First-principles data

With r2SCAN+rVV10, we obtain for rhombohedral germanium telluride a thermal expansion at 300 K (a) of 17.2 ppm/K, a thermal expansion at 300 K (b) of 17.2 ppm/K and a thermal expansion at 300 K (c) of 8.1 ppm/K. As measured, it has a linear thermal expansion coefficient of 23 10⁻⁶/K (298 K). Calculations on CuAu-ordered Ga2AsP [P-4m2] with r2SCAN meta-GGA yield a thermal expansion at 300 K (a) of 5.8 ppm/K, a thermal expansion at 300 K (b) of 5.8 ppm/K and a thermal expansion at 300 K (c) of 6.1 ppm/K. In the lab, GaP0.5As0.5 (alloy, F-43m) shows a linear thermal expansion coefficient of 5.91 10⁻⁶/K (lattice constant measurements). With r2SCAN+rVV10, we obtain for rhombohedral CdInPS [R3m] a thermal expansion at 300 K (a) of 4.5 ppm/K, a thermal expansion at 300 K (b) of 4.5 ppm/K and a thermal expansion at 300 K (c) of 4.2 ppm/K. With r2SCAN meta-GGA, we obtain for hexagonal ruthenium [P6_3/mmc] a thermal expansion at 300 K (a) of 9.4 ppm/K, a thermal expansion at 300 K (b) of 9.4 ppm/K and a thermal expansion at 300 K (c) of 5.6 ppm/K. As measured, Ru (hcp, P63/mmc) has a linear thermal expansion coefficient of 6.7 10⁻⁶/K (in the basal plane, 300 K). As measured, Ru (hexagonal, P63/mmc) has a linear thermal expansion coefficient of 8.8 10⁻⁶/K (along c, 323 K).